Q: What does r²SCAN give for Al substitution for Si at the (110) TB in MnP-type NiSi (most stable site, one solute atom per 0.68 nm²)?
A: The closest Al-Ni separation at the solute atom is 2.39 Å, the closest Al-Si separation at the solute atom is 2.52 Å, the QTAIM charge of the Al solute is 2.01 e and the Voronoi atomic volume of segregated Al is 12.4 Å3.